First-principles data

GGA-PBEsol run on tetragonal BaMg4Si3 [P4/mmm, tetragonal], (101) facet finished: E_vac − E_F = 2.47 eV
r²SCAN run on HfWSi [Pnma], (112) surface finished: E_vac − E_F = 4.31 eV
r²SCAN run on monoclinic Ti3Al7 [C2/m, monoclinic], (30-1) facet finished: E_vac − E_F = 4.30 eV
r²SCAN run on orthorhombic Mn2Pd7Au3 [Fmmm, orthorhombic], (111) facet finished: E_vac − E_F = 4.80 eV
r²SCAN run on rhombohedral Zr2Ti3Os [R-3m, rhombohedral], (01-15) facet finished: E_vac − E_F = 3.61 eV
r²SCAN+rVV10 run on Hf3Ge [P42/n], (101) surface finished: E_vac − E_F = 3.82 eV
r²SCAN run on AcGaN [R-3m], (0001) surface finished: E_vac − E_F = 1.71 eV
r²SCAN run on Ru2Si [Pnma], (210) surface finished: E_vac − E_F = 4.87 eV
r²SCAN run on rhombohedral Fe8Ga [R-3, rhombohedral], (3-1-21) facet finished: E_vac − E_F = 4.00 eV
r²SCAN run on tetragonal CePd2Ge2 [I4/mmm, tetragonal], (105) facet finished: E_vac − E_F = 3.56 eV
r²SCAN run on hexagonal Zr5Sn3P [P63/mcm, hexagonal], (11-22) facet finished: E_vac − E_F = 3.98 eV
r²SCAN+rVV10 run on L11 NiCu, (10-14) facet finished: E_vac − E_F = 4.79 eV
r²SCAN+rVV10 run on L10 PdZn, (211) facet finished: E_vac − E_F = 4.47 eV
r²SCAN run on Chevrel phase ErMo6S8, (10-10) facet finished: E_vac − E_F = 5.09 eV
r²SCAN run on YCo2B2 [I4/mmm], (103) surface, no spin finished: E_vac − E_F = 3.91 eV
r²SCAN run on HfZrAg2Ga2 [P-6m2], (11-24) surface finished: E_vac − E_F = 3.96 eV